compound, space group, functional, HSE06+SOC band gap [eV], ΔSO (HSE06+SOC) [eV], VB-edge spin splitting Δv from HSE06 [meV], HSE06 linear spin-splitting constant α_VBM [eV Å], relative weight of the Rashba component in the HSE06 valence-band-edge spin texture [%], conduction-band-edge spin splitting calculated with HSE06 [meV]
RaSnO3, No. 221, HSE06 with spin-orbit coupling, 2.12, 0.029, 0.000, 0.00, 0.00, 0.000